DFT results

Within HSE06 on r2SCAN geometries, a Zn atom (bonded to 4 O; 2.60 Å from the defect) at interstitial H (charge -1; as a hydroxyl; nearest metals Ga at 2.6 Å, Zn at 2.6 Å, Zn at 2.7 Å, In at 3.0 Å and Ga at 3.2 Å) in non-crystalline InGaZnO4 (remark: such values missed their lab check; a learned potential made the glass; it may ionize in a larger cell; metals trap two of the electrons, and in HSE06 such forms are almost never as stable as charge +1; includes a lasting rearrangement of the glass) is found to have a ⁶⁷Zn quadrupole coupling constant (C_Q) of 24.6 MHz.